Simulation summary

Formula & Space group & Case & Functional & Remark & Result \\
\hline
Fe3Pd8 & I4/mmm & (1011) surface, slab: large & learned potential, on a structure that it relaxed and DFT didn't & - & adsorption energy of CO by a learned potential, on a structure that it relaxed and DFT didn't -1.55 eV \\
BaCsPS$_4$ & Pnma, orthorhombic & - & HSE06 & - & calculated least direct gap 3.50 eV; calculated band gap with spin-orbit coupling 3.46 eV \\
AgZn2InS4 & I-42m & - & r²SCAN+rVV10 & - & calculated least direct gap 1.51 eV \\
TiNiSi-type CoMnSi(100) surface & - & - & r2SCAN & - & surface energy 2.19 J/m2 \\
ordered Mg$_{0.5}$Hg$_{0.5}$SiAs$_2$ & I-4, tetragonal & - & r²SCAN+rVV10 & - & elongation of the equilibrium shape 1.03; flatness of the equilibrium shape 1; share of the equilibrium shape on its main form of face 30 %; mean surface energy of the equilibrium shape 0.80 J/m²; formation energy of a 5 nm particle -0.078 eV per atom; sphericity of the equilibrium shape 0.95 \\
GaMn$_3$Cr$_2$(103) surface & P4/mmm, tetragonal & - & r2SCAN & - & surface energy 1.43 J/m2 \\
Ir$_5$Y$_6$ & Immm, orthorhombic & - & r2SCAN & - & bulk modulus 117 GPa \\
CoMnP$_2$O$_8$ & P2$_1$/m, monoclinic & - & r²SCAN+U & - & largest atomic moment 3.27 μB; magnetisation 0.00 T \\
ZrIr$_2$Si & Cmcm, orthorhombic & - & r2SCAN & - & volume 15.5 Å³/atom \\
Bi$_4$Au$_3$Sm$_3$(111) surface & I-43d, cubic & - & r²SCAN+rVV10 & may be polar & surface energy 1.11 J/m2 \\
In28Ga3AlO48 & P-1 & - & r2SCAN & - & volume 12.6 Å³/atom \\
Y$_3$Si$_2$ & P4/mbm, tetragonal & - & LDA & - & density 4.80 g/cm³; energy above competing phases 13 meV/atom; states at Fermi level 0.93 per eV per atom \\
CdSmCsTe$_3$ & Cmcm, orthorhombic & - & HSE06 & 4f levels left out & calculated band gap 2.16 eV \\
In3AsS3 & Cm & (310) surface & r2SCAN & - & surface energy 0.48 J/m2 \\
alpha'-Sr$_2$SiO$_4$ & Pnma, orthorhombic & - & the study of doping limits (r²SCAN, against HSE06's band edges) & - & n-type doping limit below the conduction-band bottom 0.96 eV \\
Ag16Hg8Ge7IrO32 & P1 & - & r2SCAN & - & density 7.85 g/cm³; energy above competing phases 94 meV/atom; cohesive energy 3.45 eV/atom; states at Fermi level 0.05 per eV per atom \\
Al$_2$FeMn & Pmmm, orthorhombic & - & r2SCAN & - & volume 13.2 Å³/atom \\
Fe$_4$NbSc(111) surface & F-43m, cubic & - & RPBE & - & adsorption energy of H by RPBE -0.687 eV \\
beta-NaFeO2-type GaLiSe$_2$ & - & neutral $\mathrm{Vac_{Ga}}$ defect, Ga-rich conditions & r2SCAN & - & formation energy 4.55 eV \\
CaGaP & Pnma & neutral Ga vacancy & r2SCAN & - & change of the net moment by a vacancy 0.00 μB \\
Cu$_2$BaTe$_2$ & Pnma, orthorhombic & neutral $\mathrm{Vac_{Te}}$ defect & r²SCAN+rVV10 & - & change of the net moment by a vacancy 0.00 μB \\
Al$_3$Fe$_{14}$Dy$_2$(10-11) surface & R-3m, rhombohedral & - & the study of adsorption in BEEF-vdW (on RPBE's structures) & - & spread of the adsorption energy of H over BEEF-vdW's ensemble 0.07 eV; spread of the adsorption energy of S over BEEF-vdW's ensemble 0.23 eV; spread of the adsorption energy of H less that of S over BEEF-vdW's ensemble 0.25 eV \\
Cu$_2$Co$_3$Ce(21-30) surface & P6/mmm, hexagonal & - & RPBE & - & work function 3.22 eV \\
Sn$_2$MgAs$_2$ & R-3m, rhombohedral & - & r²SCAN+rVV10 & - & formation energy -0.28 eV/atom \\